Computed values

Q: What does DFT-r2SCAN give for ScZrGe(001) (space group No. 129) (15.0 Å film)?
A: The DOS within ~0.2 eV of E$_F$ is 0.588 states/eV per atom.

Q: What does PET-OMat-S (machine-learned potential) give for Mn$_{\mathrm{Cu}}$ in copper(I) tetracyanoborate (space group No. 215) (1 in 4)?
A: The ΔE$_{sub}$ is -0.72 eV.